Computed values

- amorphous indium gallium zinc oxide with an atomic ratio of In:Ga:Zn = 2:1:1, O atom (bonded to 2 In and 2 Zn; 3.72 Å from the defect) at an O vacancy holding two H (charge +2; as one H on metal and a hydroxyl; the missing O was bonded to 4 In; nearest metals In at 2.0 Å, In at 2.3 Å, In at 2.4 Å, In at 2.7 Å and In at 3.6 Å): LAK on r2SCAN geometries (remark: such values missed their lab check; a learned potential made the glass) ¹⁷O NMR quadrupolar coupling parameter C_Q -2.58 MHz
- amorphous oxide of In and Zn in the atomic ratio 1:1, O atom (bonded to 2 In and 1 Zn; 3.22 Å from the defect) at an O vacancy (charge +2; the missing O was bonded to 2 In and 2 Zn; nearest metals Zn at 2.1 Å, In at 2.3 Å, In at 2.5 Å, Zn at 3.0 Å and Zn at 3.1 Å): r²SCAN (remark: such values missed their lab check; a learned potential made the glass) ¹⁷O NMR quadrupolar coupling parameter C_Q 4.56 MHz, quadrupolar asymmetry 0.40
- amorphous InGaZnO4 of low density (5.24 g/cm³), O atom (bonded to 2 Ga and 1 Zn; to 2 Ga and 2 Zn without the defect; 2.70 Å from the defect) at an O vacancy holding two H (charge 0; as two H on metals; the missing O was bonded to 2 Ga and 1 Zn; nearest metals Ga at 1.7 Å, Ga at 1.9 Å, Zn at 3.4 Å, In at 3.9 Å and Ga at 4.1 Å): r²SCAN (remark: such values missed their lab check; a learned potential made the glass) ¹⁷O NMR quadrupolar coupling parameter C_Q -4.45 MHz, quadrupolar asymmetry 0.67
- amorphous oxide of In and Ga in the atomic ratio 1:5, O atom (bonded to 1 In and 2 Ga; 3.02 Å from the defect) at an O vacancy holding one H (charge -1; as H on metal; the missing O was bonded to 3 Ga; nearest metals Ga at 1.9 Å, Ga at 2.0 Å, Ga at 2.6 Å, Ga at 3.2 Å and Ga at 3.4 Å): r²SCAN (remark: such values missed their lab check; a learned potential made the glass; metals trap two of the electrons, and in HSE06 such forms are almost never as stable as charge +1) ¹⁷O NMR quadrupolar coupling parameter C_Q 5.45 MHz, quadrupolar asymmetry 0.10
- amorphous oxide of Ga and Zn in the atomic ratio 5:1, O atom (bonded to 4 Ga; 2.78 Å from the defect) at an O vacancy holding one H (charge +1; as H on metal; the missing O was bonded to 2 Ga and 1 Zn; nearest metals Ga at 1.9 Å, Ga at 2.0 Å, Ga at 3.2 Å, Ga at 3.3 Å and Zn at 3.5 Å): LAK on r2SCAN geometries (remark: such values missed their lab check; a learned potential made the glass) ¹⁷O NMR quadrupolar coupling parameter C_Q 3.28 MHz
- amorphous In-Zn oxide (In:Zn = 1:5), O atom (bonded to 3 Zn; 3.88 Å from the defect) at an O vacancy (charge +2; the missing O was bonded to 4 Zn; nearest metals Zn at 1.9 Å, Zn at 2.3 Å, Zn at 2.3 Å, Zn at 2.6 Å and Zn at 3.1 Å): LAK on r2SCAN geometries (remark: such values missed their lab check; a learned potential made the glass) ¹⁷O NMR quadrupolar coupling parameter C_Q 3.59 MHz
- amorphous oxide of In and Ga in the atomic ratio 3:1, O atom (neighbours Ga at 1.84 Å (which has 4 O), In at 2.10 Å (6 O), In at 2.17 Å (6 O); 2.51 Å from the defect) at an O vacancy (charge 0; the missing O was bonded to 1 In and 2 Ga; nearest metals Ga at 1.5 Å, In at 1.9 Å, Ga at 2.4 Å, Ga at 2.7 Å and Ga at 3.5 Å): r²SCAN (remark: such values missed their lab check; a learned potential made the glass) ¹⁷O NMR quadrupolar coupling parameter C_Q 4.83 MHz, quadrupolar asymmetry 0.43
- amorphous indium gallium zinc oxide with an atomic ratio of In:Ga:Zn = 1:3:6, O atom (bonded to 1 Ga and 3 Zn; 2.88 Å from the defect) at interstitial H (charge -1; as a hydroxyl; nearest metals Zn at 2.3 Å, Zn at 2.4 Å, Ga at 2.4 Å, Zn at 2.7 Å and Zn at 2.9 Å): r²SCAN (remark: such values missed their lab check; a learned potential made the glass; metals trap two of the electrons, and in HSE06 such forms are almost never as stable as charge +1) ¹⁷O NMR quadrupolar coupling parameter C_Q 2.91 MHz, quadrupolar asymmetry 0.79
- amorphous indium gallium zinc oxide with an atomic ratio of In:Ga:Zn = 1:3:2, O atom (bonded to 1 In and 2 Zn; 3.97 Å from the defect) at interstitial H (charge +1; as a hydroxyl; nearest metals Zn at 2.4 Å, Zn at 2.5 Å, In at 2.6 Å, Ga at 2.6 Å and In at 2.7 Å): LAK on r2SCAN geometries (remark: such values missed their lab check; a learned potential made the glass) ¹⁷O NMR quadrupolar coupling parameter C_Q 4.23 MHz
- amorphous indium gallium zinc oxide with an atomic ratio of In:Ga:Zn = 3:1:2, O atom (bonded to 1 In, 1 Ga and 1 Zn at 1.81 to 2.14 Å), quenched structure 3, no defects: r2SCAN with semicore states (remark: such values missed their lab check; a learned potential made the glass) ¹⁷O NMR quadrupolar coupling parameter C_Q 4.99 MHz
- amorphous oxide of In and Ga in the atomic ratio 1:1, O atom (bonded to 2 In and 1 Ga at 1.85 to 2.22 Å), quenched structure 2, no defects: r2SCAN with semicore states (remark: such values missed their lab check; a learned potential made the glass; the sign means little, as η is near 1) ¹⁷O NMR quadrupolar coupling parameter C_Q 2.86 MHz
- amorphous In-Ga-Zn oxide (In:Ga:Zn = 2:3:1), O atom (bonded to 1 In and 2 Ga; 2.45 Å from the defect) at interstitial H (charge -1; as H on metal; nearest metals Ga at 1.6 Å, In at 2.2 Å, Ga at 3.0 Å, Zn at 3.0 Å and Ga at 3.3 Å): r²SCAN (remark: such values missed their lab check; a learned potential made the glass; usually not the lowest form at this charge; includes a lasting rearrangement of the glass) ¹⁷O NMR quadrupolar coupling parameter C_Q 4.81 MHz, quadrupolar asymmetry 0.52
- amorphous indium gallium zinc oxide with an atomic ratio of In:Ga:Zn = 3:1:1, O atom (neighbours In at 2.03 Å (which has 5 O), In at 2.04 Å (4 O), In at 2.15 Å (6 O); 2.81 Å from the defect) at an O vacancy holding one H (charge -1; as H on metal; the missing O was bonded to 3 In and 1 Ga; nearest metals Ga at 1.7 Å, In at 2.4 Å, In at 2.6 Å, In at 2.9 Å and In at 3.4 Å): HSE06 on r2SCAN geometries (remark: such values missed their lab check; a learned potential made the glass; it may ionize in a larger cell; metals trap two of the electrons, and in HSE06 such forms are almost never as stable as charge +1; includes a lasting rearrangement of the glass; the sign means little, as η is near 1) ¹⁷O NMR quadrupolar coupling parameter C_Q -3.23 MHz, quadrupolar asymmetry 0.98
- a-Ga₂O₃, O atom (bonded to 3 Ga; 2.68 Å from the defect) at interstitial H (charge -1; as H on metal; nearest metals Ga at 1.5 Å, Ga at 2.9 Å, Ga at 2.9 Å, Ga at 3.0 Å and Ga at 3.0 Å): r²SCAN (remark: such values missed their lab check; a learned potential made the glass; usually not the lowest form at this charge; includes a lasting rearrangement of the glass) ¹⁷O NMR quadrupolar coupling parameter C_Q 5.68 MHz, quadrupolar asymmetry 0.28
- amorphous Ga-Zn oxide (Ga:Zn = 1:5), O atom (bonded to 1 Ga and 2 Zn; 2.90 Å from the defect) at an O vacancy (charge 0; the missing O was bonded to 1 Ga and 2 Zn; nearest metals Ga at 1.6 Å, Zn at 1.6 Å, Zn at 1.7 Å, Zn at 3.2 Å and Ga at 3.3 Å): HSE06 on r2SCAN geometries (remark: such values missed their lab check; a learned potential made the glass) ¹⁷O NMR quadrupolar coupling parameter C_Q 4.80 MHz
- amorphous Ga-Zn oxide (Ga:Zn = 1:1), O atom (bonded to 1 Ga and 2 Zn; 2.48 Å from the defect) at interstitial H (charge +1; as a hydroxyl; nearest metals Zn at 2.3 Å, Zn at 2.4 Å, Zn at 2.5 Å, Zn at 2.8 Å and Zn at 3.2 Å): HSE06 on r2SCAN geometries (remark: such values missed their lab check; a learned potential made the glass) ¹⁷O NMR quadrupolar coupling parameter C_Q 4.36 MHz